gaseous Ru(MeCp) (name: (methylcyclopentadienyl)ruthenium) was studied in r²SCAN-D4//ωB97X-D3(BJ), where its quartet–doublet electronic energy gap (EQ − ED) equals 0.35 eV.
Within ωB97M-V//ωB97X-D3(BJ), gaseous TiCl(NH2)⁻ (doublet, anion of: amidochlorotitanium) is found to have a quartet–doublet electronic energy gap (EQ − ED) of 0.31 eV.
gaseous Mo(C4H6)(CO)⁻ (doublet, anion of: (butadiene)(carbonyl)molybdenum) was studied in ωB97M-V//ωB97X-D3(BJ) (remark: a ground state's spin is unsure), where its quartet–doublet electronic energy gap (EQ − ED) equals 0.09 eV.
Within PBE0-D3(BJ)//ωB97X-D3(BJ), gaseous IrI(CO)⁺ (doublet, cation of: carbonyliodoiridium) is found to have a quartet–doublet electronic energy gap (EQ − ED) of 0.59 eV.
Within ωB97M-V//ωB97X-D3(BJ), gaseous Nb(NtBu)(NEt2)⁻ (doublet, anion of: (tert-butylimido)(diethylamido)niobium) (remark: a ground state's spin is unsure; spin-contaminated) is found to have a quartet–doublet electronic energy gap (EQ − ED) of 0.04 eV.
Within B2GP-PLYP-D3(BJ)//ωB97X-D3(BJ), gaseous TiMeF⁻ (doublet, anion of: fluoro(methyl)titanium) (remark: spin-contaminated) is found to have a quartet–doublet electronic energy gap (EQ − ED) of 0.23 eV.
Within PBE0-D3(BJ)//ωB97X-D3(BJ), gaseous Ta(OH)2 (name: dihydroxotantalum) (remark: a ground state's spin is unsure) is found to have a quartet–doublet electronic energy gap (EQ − ED) of -0.06 eV.
Within r²SCAN-D4//ωB97X-D3(BJ), gaseous Ru(N2)⁻ (doublet, anion of: (dinitrogen)ruthenium) is found to have a quartet–doublet electronic energy gap (EQ − ED) of 0.29 eV.
Within r²SCAN-D4//ωB97X-D3(BJ), gaseous RuO2F (name: fluorodioxoruthenium) is found to have a quartet–doublet electronic energy gap (EQ − ED) of 0.27 eV.
Within PBE0-D3(BJ)//ωB97X-D3(BJ), gaseous Rh(NMe2)2 (name: bis(dimethylamido)rhodium) is found to have a quartet–doublet electronic energy gap (EQ − ED) of 0.45 eV.
gaseous IrOBr⁺ (doublet, cation of: bromooxoiridium) was studied in ωB97M-V//ωB97X-D3(BJ), where its quartet–doublet electronic energy gap (EQ − ED) equals 0.31 eV.
gaseous RhO(OH)⁺ (doublet, cation of: hydroxooxorhodium) was studied in r²SCAN-D4//ωB97X-D3(BJ), where its quartet–doublet electronic energy gap (EQ − ED) equals 0.19 eV.
gaseous RuI2(CO)⁺ (doublet, cation of: carbonyldiiodoruthenium) was studied in PBE0-D3(BJ)//ωB97X-D3(BJ) (remark: a ground state's spin is unsure), where its quartet–doublet electronic energy gap (EQ − ED) equals -0.07 eV.
gaseous Ru(chd)⁻ (doublet, anion of: (1,3-cyclohexadiene)ruthenium) was studied in PBE0-D3(BJ)//ωB97X-D3(BJ), where its quartet–doublet electronic energy gap (EQ − ED) equals 0.37 eV.
gaseous Mo(PF3)3⁺ (doublet, cation of: tris(trifluorophosphine)molybdenum) was studied in r²SCAN-D4//ωB97X-D3(BJ), where its quartet–doublet electronic energy gap (EQ − ED) equals 0.36 eV.
gaseous Co(MeCp)2 (name: bis(methylcyclopentadienyl)cobalt) was studied in PBE0-D3(BJ)//ωB97X-D3(BJ), where its quartet–doublet electronic energy gap (EQ − ED) equals 0.23 eV.
Within PBE0-D3(BJ)//ωB97X-D3(BJ), gaseous ZrMe2⁻ (doublet, anion of: dimethylzirconium) is found to have a quartet–doublet electronic energy gap (EQ − ED) of 0.26 eV.
Within r²SCAN-D4//ωB97X-D3(BJ), gaseous CrBr4⁺ (doublet, cation of: chromium tetrabromide) (remark: a ground state's spin is unsure) is found to have a quartet–doublet electronic energy gap (EQ − ED) of 1.49 eV.
gaseous RuO3⁻ (doublet, anion of: ruthenium trioxide) was studied in B2GP-PLYP-D3(BJ)//ωB97X-D3(BJ) (remark: spin-contaminated), where its quartet–doublet electronic energy gap (EQ − ED) equals 0.45 eV.
Within ωB97M-V//ωB97X-D3(BJ), gaseous TaCl(OMe) (name: chloro(methoxo)tantalum) (remark: a ground state's spin is unsure; spin-contaminated) is found to have a quartet–doublet electronic energy gap (EQ − ED) of 0.16 eV.
Within PBE0-D3(BJ)//ωB97X-D3(BJ), gaseous RhH2Cl⁺ (doublet, rearranged, cation of: chlorodihydridorhodium) (remark: a ground state's spin is unsure) is found to have a quartet–doublet electronic energy gap (EQ − ED) of 0.03 eV.
Within B2GP-PLYP-D3(BJ)//ωB97X-D3(BJ), gaseous Zr(OMe) (name: methoxozirconium) (remark: spin-contaminated) is found to have a quartet–doublet electronic energy gap (EQ − ED) of 0.44 eV.
gaseous Ru(tBu-dad)⁻ (doublet, anion of: (1,4-di-tert-butyl-1,4-diazabutadiene)ruthenium) was studied in r²SCAN-D4//ωB97X-D3(BJ), where its quartet–doublet electronic energy gap (EQ − ED) equals 0.30 eV.
Within B2GP-PLYP-D3(BJ)//ωB97X-D3(BJ), gaseous Rh(acac)⁻ (doublet, anion of: (acetylacetonato)rhodium) (remark: a ground state's spin is unsure) is found to have a quartet–doublet electronic energy gap (EQ − ED) of -0.12 eV.